DFT results

WNbS3Se (P3m1)
functional: rVV10
formation energy: -0.91 eV per atom

silver indium telluride (P3m1)
functional: DFT (PBEsol)
remark: doubtful
mean Fermi velocity ⟨vF⟩: 2.973 10⁵ m/s